Simulation summary

Cl_i in an a-HfO$_2$ stack with TiN(001) electrodes on both sides, distance to the outermost electrode plane 2.3 Å, interface 1, sheet density 8.6×10¹³ cm⁻² / LAK (remark: one site in one model; the defect moves or rebonds away from this site; includes a wider rearrangement of the stack; not checked against measurements) / formation energy with E$_F$ at the electrode Fermi level, relative to Cl$_2$ molecules -0.56 eV